DFT results

Task: estimate the r2SCAN meta-GGA result for Al₃Rh₄Fe (space group #123).
Answer: ⟨V_Bader⟩(Fe) 9.9 Å^3, ⟨V_Bader⟩(Rh) 20.1 Å^3 and ⟨V_Bader⟩(Al) 5.2 Å^3

Q: What does r2SCAN meta-GGA give for TiNdGe (space group #129)?
A: The ⟨V_Bader⟩(Nd) is 23.9 Å^3, the ⟨V_Bader⟩(Ti) is 14.2 Å^3 and the ⟨V_Bader⟩(Ge) is 30.1 Å^3.

Task: estimate the r2SCAN meta-GGA result for Sr₆Si₂O (space group #14).
Answer: ⟨V_Bader⟩(Sr) 23.5 Å^3, ⟨V_Bader⟩(Si) 55.1 Å^3 and ⟨V_Bader⟩(O) 18.2 Å^3

Q: What does r2SCAN meta-GGA give for Ni₂SrP₄ (space group #70)?
A: The ⟨V_Bader⟩(Sr) is 17.7 Å^3, the ⟨V_Bader⟩(Ni) is 13.2 Å^3 and the ⟨V_Bader⟩(P) is 18.2 Å^3.

Q: What does r2SCAN meta-GGA give for MnCuTlS₃ (space group #11)?
A: The ⟨V_Bader⟩(Tl) is 29.0 Å^3, the ⟨V_Bader⟩(Cu) is 11.5 Å^3, the ⟨V_Bader⟩(Mn) is 9.6 Å^3 and the ⟨V_Bader⟩(S) is 24.0 Å^3.

Q: What does r²SCAN+rVV10 give for Ba2CuAu3Bi4 (space group P-4m2)?
A: The ⟨V_Bader⟩(Ba) is 28.3 Å^3, the ⟨V_Bader⟩(Cu) is 18.7 Å^3, the ⟨V_Bader⟩(Au) is 27.9 Å^3 and the ⟨V_Bader⟩(Bi) is 29.8 Å^3.

Q: What does r2SCAN meta-GGA give for CuRh₂V (space group #59)?
A: The ⟨V_Bader⟩(V) is 9.1 Å^3, the ⟨V_Bader⟩(Rh) is 15.9 Å^3 and the ⟨V_Bader⟩(Cu) is 10.8 Å^3.

Q: What does r²SCAN+rVV10 give for Au₂Cs₄HBr (space group #10)?
A: The ⟨V_Bader⟩(Cs) is 41.5 Å^3, the ⟨V_Bader⟩(Au) is 50.7 Å^3, the ⟨V_Bader⟩(H) is 25.9 Å^3 and the ⟨V_Bader⟩(Br) is 45.9 Å^3.

Q: What does r2SCAN meta-GGA give for Al₄GaCu (space group #141)?
A: The ⟨V_Bader⟩(Cu) is 28.9 Å^3, the ⟨V_Bader⟩(Ga) is 30.6 Å^3 and the ⟨V_Bader⟩(Al) is 10.7 Å^3.

Task: estimate the r²SCAN+U result for RhFe₂Ba₃O₉ (space group #164).
Answer: ⟨V_Bader⟩(Ba) 20.7 Å^3, ⟨V_Bader⟩(Fe) 7.7 Å^3, ⟨V_Bader⟩(Rh) 9.6 Å^3 and ⟨V_Bader⟩(O) 12.1 Å^3

Q: What does r2SCAN meta-GGA give for HfScGe₂ (space group #38)?
A: The ⟨V_Bader⟩(Sc) is 11.3 Å^3, the ⟨V_Bader⟩(Hf) is 15.9 Å^3 and the ⟨V_Bader⟩(Ge) is 23.4 Å^3.

Task: estimate the r²SCAN+rVV10 result for ZrAgKTeSeS (space group #11).
Answer: ⟨V_Bader⟩(K) 21.4 Å^3, ⟨V_Bader⟩(Ag) 19.9 Å^3, ⟨V_Bader⟩(Zr) 13.6 Å^3, ⟨V_Bader⟩(Te) 39.3 Å^3, ⟨V_Bader⟩(Se) 33.1 Å^3 and ⟨V_Bader⟩(S) 28.6 Å^3